bare Co(0001) versus amorphous SiO2 with 4.1 OH per nm², initial uptake of Hf(NO3)4 with no inhibitor, precursor at 10 Pa; transition-state theory on optB88-vdW//r²SCAN+rVV10 (no better than guessing on published processes) (remark: r2SCAN+rVV10 missed its lab check on sticking probabilities; first steps on ideal surfaces, not a film's selectivity; one patch of a glass that a learned potential made; the slab has a lower form; this approach missed its lab check on selectivity; uptake on Co(0001) may be too high); log10 of the Co(0001)/SiO2 uptake rate ratio at 250 °C 2.4; log10 of the Co(0001)/SiO2 uptake rate ratio at 350 °C 3.0